{"compound": "HfSb", "space_group": "P213", "method": "DFT-PBEsol", "density of states within about 0.4 eV of the Fermi energy [states/eV per atom]": 0.408}
{"compound": "Ta3Nb2C5", "space_group": "Immm", "system": "neutral Ta monovacancy (site 1 of 2), periodic cell with 50 atoms", "method": "DFT-r2SCAN", "density of states within about 0.4 eV of the Fermi energy [states/eV per atom]": 0.289}
{"compound": "rhombohedral Bi", "space_group": "R-3m", "system": "Rh substituting for Bi, 1 in 32", "method": "DFT-HSE06", "remark": "doubtful", "density of states within about 0.4 eV of the Fermi energy [states/eV per atom]": 0.201}
{"compound": "Ba3LaAu4", "space_group": "P4/mmm", "system": "neutral Au-on-La antisite, 32-atom cell", "method": "vdW-DF", "density of states within about 0.4 eV of the Fermi energy [states/eV per atom]": 0.736}
{"compound": "Ta2NbAg6", "space_group": "R-3m", "method": "r²SCAN+D3(BJ)+SOC", "density of states within about 0.4 eV of the Fermi energy [states/eV per atom]": 0.343, "alloy formation enthalpy from the P6/mmm parent compounds NbAg2 and TaAg2 [meV per atom]": -0.832}
{"compound": "Nb6VPd", "space_group": "I4/mmm", "system": "Ta on the vanadium site, 1-in-4 replacement", "method": "mBEEF", "density of states within about 0.4 eV of the Fermi energy [states/eV per atom]": 0.990}
{"compound": "Ti4AgC3", "space_group": "P63/mmc", "system": "Cu on the Ag site, x_Cu = 25%", "method": "DFT (LDA)", "density of states within about 0.4 eV of the Fermi energy [states/eV per atom]": 0.479}
{"compound": "BaRhAl6", "space_group": "P4/mmm", "system": "neutral Rh self-interstitial, periodic cell with 32 atoms", "method": "WC", "density of states within about 0.4 eV of the Fermi energy [states/eV per atom]": 0.400}